First-principles data

formula; space group; functional; result
Fe1 Ga1 Ni1 O4; No. 74; r2SCAN+U; "square root of the a-axis mean-square displacement of Ni at 298 K 0.061 Å; rms displacement of Ni along the b axis at 298 K 0.063 Å; rms thermal displacement of Ni atoms parallel to c at 298 K 0.061 Å; square root of the a-axis mean-square displacement of Fe at 298 K 0.062 Å; rms displacement of Fe along the b axis at 298 K 0.062 Å; rms thermal displacement of Fe atoms parallel to c at 298 K 0.061 Å"
Mn1 N3 Sr2; No. 2; r2SCAN meta-GGA; "square root of the a-axis mean-square displacement of Sr at 298 K 0.096 Å; rms displacement of Sr along the b axis at 298 K 0.081 Å; rms thermal displacement of Sr atoms parallel to c at 298 K 0.082 Å; square root of the a-axis mean-square displacement of Mn at 298 K 0.072 Å; rms displacement of Mn along the b axis at 298 K 0.066 Å; rms thermal displacement of Mn atoms parallel to c at 298 K 0.064 Å"
Mg1 O6 P2; No. 15; r2SCAN meta-GGA; "square root of the a-axis mean-square displacement of Mg at 298 K 0.080 Å; rms displacement of Mg along the b axis at 298 K 0.077 Å; rms thermal displacement of Mg atoms parallel to c at 298 K 0.078 Å; square root of the a-axis mean-square displacement of P at 298 K 0.072 Å; rms displacement of P along the b axis at 298 K 0.069 Å; rms thermal displacement of P atoms parallel to c at 298 K 0.075 Å"
KAl2(PO4)2F·4H2O; No. 32; r2SCAN+rVV10; "square root of the a-axis mean-square displacement of K at 298 K 0.101 Å; rms displacement of K along the b axis at 298 K 0.139 Å; rms thermal displacement of K atoms parallel to c at 298 K 0.150 Å; square root of the a-axis mean-square displacement of Al at 298 K 0.070 Å; rms displacement of Al along the b axis at 298 K 0.073 Å; rms thermal displacement of Al atoms parallel to c at 298 K 0.079 Å"
Ba1 Ca1 O8 Se2; No. 148; r2SCAN meta-GGA; "rms thermal displacement of Ba atoms parallel to c at 298 K 0.109 Å; root mean square atomic displacement (Ba, ⊥ c, 298 K) 0.111 Å; rms thermal displacement of Ca atoms parallel to c at 298 K 0.104 Å; root mean square atomic displacement (Ca, ⊥ c, 298 K) 0.106 Å; rms thermal displacement of Se atoms parallel to c at 298 K 0.101 Å; root mean square atomic displacement (Se, ⊥ c, 298 K) 0.090 Å"
O11 Sr4 Zr4; No. 6; r2SCAN meta-GGA; "square root of the a-axis mean-square displacement of Sr at 298 K 0.088 Å; rms displacement of Sr along the b axis at 298 K 0.091 Å; rms thermal displacement of Sr atoms parallel to c at 298 K 0.092 Å; square root of the a-axis mean-square displacement of Zr at 298 K 0.058 Å; rms displacement of Zr along the b axis at 298 K 0.067 Å; rms thermal displacement of Zr atoms parallel to c at 298 K 0.060 Å"
Ca2 Mg1 Mn1 Se4; No. 10; r2SCAN meta-GGA; "square root of the a-axis mean-square displacement of Mn at 298 K 0.117 Å; rms displacement of Mn along the b axis at 298 K 0.114 Å; rms thermal displacement of Mn atoms parallel to c at 298 K 0.116 Å; square root of the a-axis mean-square displacement of Se at 298 K 0.089 Å; rms displacement of Se along the b axis at 298 K 0.091 Å; rms thermal displacement of Se atoms parallel to c at 298 K 0.091 Å"
Cd1 Cs1 Nd1 Te3; No. 63; r2SCAN+rVV10; "square root of the a-axis mean-square displacement of Cs at 298 K 0.148 Å; rms displacement of Cs along the b axis at 298 K 0.147 Å; rms thermal displacement of Cs atoms parallel to c at 298 K 0.197 Å; square root of the a-axis mean-square displacement of Nd at 298 K 0.104 Å; rms displacement of Nd along the b axis at 298 K 0.143 Å; rms thermal displacement of Nd atoms parallel to c at 298 K 0.109 Å"
ZnGeO3; Pnma; r2SCAN meta-GGA; "square root of the a-axis mean-square displacement of O at 298 K 0.072 Å; rms displacement of O along the b axis at 298 K 0.075 Å; rms thermal displacement of O atoms parallel to c at 298 K 0.069 Å"
Cs3TaSe4; Pnma; r2SCAN+rVV10; "square root of the a-axis mean-square displacement of Cs at 298 K 0.172 Å; rms displacement of Cs along the b axis at 298 K 0.209 Å; rms thermal displacement of Cs atoms parallel to c at 298 K 0.170 Å; square root of the a-axis mean-square displacement of Ta at 298 K 0.127 Å; rms displacement of Ta along the b axis at 298 K 0.158 Å; rms thermal displacement of Ta atoms parallel to c at 298 K 0.126 Å"
Ga2 S3; No. 109; r2SCAN+rVV10; "rms thermal displacement of Ga atoms parallel to c at 298 K 0.110 Å; root mean square atomic displacement (Ga, ⊥ c, 298 K) 0.109 Å; rms thermal displacement of S atoms parallel to c at 298 K 0.112 Å; root mean square atomic displacement (S, ⊥ c, 298 K) 0.129 Å"
HgCd4O5; C2/m; r2SCAN meta-GGA; "square root of the a-axis mean-square displacement of O at 298 K 0.100 Å; rms displacement of O along the b axis at 298 K 0.104 Å; rms thermal displacement of O atoms parallel to c at 298 K 0.099 Å"
K2 Mn1 O11 U3; No. 167; r2SCAN+U; "rms thermal displacement of K atoms parallel to c at 298 K 0.115 Å; root mean square atomic displacement (K, ⊥ c, 298 K) 0.117 Å; rms thermal displacement of Mn atoms parallel to c at 298 K 0.082 Å; root mean square atomic displacement (Mn, ⊥ c, 298 K) 0.090 Å; rms thermal displacement of U atoms parallel to c at 298 K 0.068 Å; root mean square atomic displacement (U, ⊥ c, 298 K) 0.061 Å"
Fe6GeSi; P4/mmm; r2SCAN meta-GGA; "rms thermal displacement of Fe atoms parallel to c at 298 K 0.070 Å; root mean square atomic displacement (Fe, ⊥ c, 298 K) 0.070 Å; rms thermal displacement of Ge atoms parallel to c at 298 K 0.069 Å; root mean square atomic displacement (Ge, ⊥ c, 298 K) 0.068 Å; rms thermal displacement of Si atoms parallel to c at 298 K 0.071 Å; root mean square atomic displacement (Si, ⊥ c, 298 K) 0.072 Å"
Al2 Ba1 O6 Te1; No. 15; r2SCAN meta-GGA; "square root of the a-axis mean-square displacement of Te at 298 K 0.087 Å; rms displacement of Te along the b axis at 298 K 0.076 Å; rms thermal displacement of Te atoms parallel to c at 298 K 0.081 Å; square root of the a-axis mean-square displacement of O at 298 K 0.107 Å; rms displacement of O along the b axis at 298 K 0.113 Å; rms thermal displacement of O atoms parallel to c at 298 K 0.090 Å"
O6 S1 Y2; No. 15; r2SCAN meta-GGA; "square root of the a-axis mean-square displacement of O at 298 K 0.095 Å; rms displacement of O along the b axis at 298 K 0.087 Å; rms thermal displacement of O atoms parallel to c at 298 K 0.086 Å"